Computed values

According to LAK, zinc-blende SiSn (P = 2 GPa) has a ΔH relative to I-4m2 of -435.0 meV/atom.

According to MACE-MPA-0 (machine-learned potential), WTaO4 (space group Pmn21) (at 12 GPa) has a ΔH relative to I-4m2 of -0.030 meV/atom.